According to r²SCAN, for the best-conducting or the mean polarisation, CuZnS₂ (copper zinc sulfide) [P3m1, no. 156] has a lowest plasmon excitation energy (polarization-averaged or polarized along the best-conducting direction) of 1.95 eV.

According to r²SCAN, for the best-conducting or the mean polarisation, the Ta-Nb-Re compound TaNbRe₂ [Fm3̄m, no. 225] (remark: above a zero of ε1 at 0.75 eV that is too damped to count) has a lowest plasmon excitation energy (polarization-averaged or polarized along the best-conducting direction) of 15.34 eV.

According to r²SCAN+rVV10, for the best-conducting or the mean polarisation, In₂GaO₄ (indium gallium oxide) [Fd3̄m, no. 227] has a lowest plasmon excitation energy (polarization-averaged or polarized along the best-conducting direction) of 1.96 eV.

According to r²SCAN+rVV10, for the best-conducting or the mean polarisation, NiAs-type NiTe [P6₃/mmc, no. 194] (remark: above a zero of ε1 at 2.67 eV that is too damped to count) has a lowest plasmon excitation energy (polarization-averaged or polarized along the best-conducting direction) of 5.71 eV.